Computed values

TiO2(001) (anatase, hydroxylated, terminal OH at 4.7 nm⁻²), surface O atom (bonded to Ti, and to Ti of the adsorbate; 0.1 Å below the adsorbate-free surface's top heavy atom; one of 2 alike) beside the adsorbed product of the step (O)2Ti(OiPr)2* + H2O → (O)2Ti(OH)(OiPr)* + iPrOH (earlier: Ti(OiPr)4 binds at O-H and loses OiPr as iPrOH, then the grafted group loses OiPr as iPrOH to another O-H), adsorbate coverage of 0.78 per nm² | PBEsol ΔSCF on r2SCAN+rVV10 geometries (remark: its lab check passed, but had no case like this; the real surface's full reconstruction is left out; the product may have lower forms) | O 1s binding energy (referenced to the vacuum level of the adsorbate-free surface, calibrated to one measured line): 535.87 eV | O 1s relative binding energy (substrate line set to zero): 0.19 eV
hydroxylated α-Al2O3(0001), with 5.1 terminal OH and 5.1 bridging OH per nm², surface O atom (bonded to 2 H and Al; donating an H bond to O; 0.3 Å below the adsorbate-free surface's top heavy atom) beside intact adsorbed EtOH, coverage 0.73 per nm² | r2SCAN ΔSCF on r2SCAN+rVV10 geometries (remark: a bond of the surface opens) | O 1s binding energy (referenced to the vacuum level of the adsorbate-free surface, calibrated to one measured line): 539.80 eV | O 1s relative binding energy (substrate line set to zero): 3.28 eV | initial-state contribution to the O 1s core-level shift relative to the substrate peak: 2.14 eV | core-hole screening contribution to the O 1s BE shift relative to the substrate signal: 1.14 eV
α-cristobalite SiO2(101) with 4.9 single silanols per nm², surface O atom (bonded to Si, and to Ti of the adsorbate; 0.3 Å below the adsorbate-free surface's top heavy atom) beside the adsorbed product of the step O-Ti(C5H5)(NMe2)2* + O3 → O-Ti(NMe2)2(C5H5O3)* (earlier: TiCp(NMe2)3 binds at O-H and loses NMe2 as HNMe2), coverage 0.61 per nm² | r2SCAN ΔSCF on r2SCAN+rVV10 geometries (remark: its lab check passed, but had no case like this; the product may have lower forms) | O 1s binding energy (referenced to the vacuum level of the adsorbate-free surface, calibrated to one measured line): 536.74 eV | O 1s relative binding energy (substrate line set to zero): -1.23 eV | initial-state contribution to the O 1s core-level shift relative to the substrate peak: -0.31 eV | core-hole screening contribution to the O 1s BE shift relative to the substrate signal: -0.92 eV
Ru(0001) surface with a 1/4 ML p(2×2) oxygen adlayer in hcp hollow sites, O atom (bonded to S, and to Ru of the surface) of intact adsorbed SO2, adsorbate coverage of 0.99 per nm² | PBEsol ΔSCF on r2SCAN+rVV10 geometries | O 1s core-level binding energy relative to E_F (calibrated against one experimental peak): 530.50 eV